Formula, System, Functional, Remark, E_TS − E(separated reactants) [eV]
amorphous HfO2 with 6.7 OH/nm², "reaction O-H* + Hf(NEtMe)4 → O-Hf(NEtMe)3* + HNEtMe (Hf(NEtMe)4 = tetrakis(ethylmethylamido)hafnium), 1.19 nm² surface unit cell", HSE06-D3(BJ)//r²SCAN+rVV10, r2SCAN+rVV10 missed its lab check on barriers; one patch of a glass that a learned potential made, -2.19